{"formula": "shorted FeCAP made of (001)-oriented Pca21 Hf0.5Zr0.5O2 and Mo(110) electrodes", "case": "8-cation-layer ordered-alloy film, bcc-Mo electrodes strained to the film lattice, monodomain, sharp interfaces, P relative to cubic fluorite, topmost cation layer fully substituted with Sc, 1/2 O vacancies at the top interface per cation in that layer, P pointing toward the top electrode", "xc": "TASK on r²SCAN+rVV10 geometries", "remark": "the same calculation in HSE06 missed its lab check; the film became distorted at an interface", "electron Schottky barrier height with polarization pointing away from the interface [eV]": 1.78, "Schottky barrier for electrons Φ_Bn (P toward the contact) [eV]": 1.02, "hole SBH at the interface on the tail side of the polarization vector [eV]": 3.54, "hole Schottky barrier height with polarization pointing toward the interface [eV]": 4.31}
{"formula": "perovskite (CaTiO3)_8 cell with Bi occupying 1 and Li occupying 1 of the Ca positions", "case": "min-energy config. found, stress = 0, SG Pm, axes a_pc ≤ b_pc ≤ c_pc", "xc": "r²SCAN+rVV10", "remark": "not checked against measurements; the perovskite cell's tilts and polarity may come from its cation order; the cell is polar, so this may be a frozen ferroelectric's response; includes local shifts around the defects", "ionic polarisation using formal charges [μC/cm²]": 23.1}